Task: estimate the r2SCAN+D3(BJ) result for SiCl4 (I-43m).
Answer: calculated band gap 6.37 eV

Task: estimate the DFT (LDA) result for NiWS4 (P2/c) (remark: doubtful: it includes the strain energy of another functional's geometry).
Answer: energy of formation -0.51 eV per atom

Task: estimate the DFT-PBEsol result for Al3Au2PtTi2Hf (Amm2) (remark: doubtful).
Answer: electron-phonon coupling constant λ 0.276 and electrons' mean free path at 300 K 4.133 nm

Task: estimate the PET-MAD-S 1.6+D3(BJ) (machine-learned potential) result for SnCuLa3Se7 (P6_3) (-4.5% uniaxial strain along [11-20], other dimensions held) (remark: doubtful; without LO-TO splitting).
Answer: top optical phonon 262 cm⁻¹

Q: What does DFT (r2SCAN) give for Hf3GeSn2 (P3m1)?
A: The lowest optical phonon at the zone centre (negative if imaginary) is 23.81 cm⁻¹.

Task: estimate the hybrid DFT (HSE06) result for dititanium oxide (Ti2O) (Pnnm) (on the lattice of Zr2O).
Answer: density of states within about 0.2 eV of the Fermi level 0.400 states/eV per atom

Task: estimate the SevenNet-l3i5 (machine-learned potential) result for ZnCd2HgS3Se (Pm).
Answer: shear modulus (Hill average) 15.79 GPa, Young's modulus (Hill average) 43.01 GPa, highest zone-centre vibration of the computed cell 268.8 cm⁻¹, energy of mixing from Cd3HgS3Se and Zn3HgS3Se in the Pm structure 9.825 meV/atom, Poisson's ratio (Hill average) 0.362 and longitudinal speed of sound in a polycrystal 3.688 km/s

Q: What does hybrid DFT (HSE06) give for aluminum tetraoxycarbide (Al4CO4) (Cmc2_1)?
A: The calculated band gap is 5.18 eV.

Task: estimate the DFT-PBEsol result for InMg2 (P-62m).
Answer: volume 22.6 Å³ per atom

Task: estimate the AM05 result for Al2GaZr (I4/mmm).
Answer: density of states within about 0.2 eV of the Fermi level 0.315 states/eV per atom and mean Fermi velocity 6.567 10⁵ m/s

Q: What does DFT-PBEsol give for ordered Cd0.25Zn0.75S0.5Te0.5 (R3m)?
A: The lowest optical phonon at the zone centre (negative if imaginary) is 25.68 cm⁻¹, the lattice thermal conductivity across the c axis at 300 K is 2.641 W/(m K) and the mean lattice thermal conductivity at 300 K with a single isotope of each element is 2.188 W/(m K).

Task: estimate the hybrid DFT (HSE06) result for Ga2PdRh3 (P2/m).
Answer: calculated band gap 0.00 eV